Calculations on Ni3Zn3GaSb [Amm2] (at 12 GPa) with DFT (PBEsol) yield a distance from Ga to its farthest first-shell neighbor of 2.739 Å and a ΔV/V0 of -7.456 %.

Calculations on ordered Hf0.5Ti0.5Si2 [Amm2, #38] (-0.5% (010) biaxial strain) with DFT (PBE) yield a lattice parameter a of 3.600 Å, a lattice parameter b of 3.625 Å, a cell length c of 14.05 Å, a density of 6.135 g cm⁻³, a mean distance to the closest neighbouring atom of 2.534 Å and a shortest Si–neighbor distance in the first coordination shell of 2.405 Å.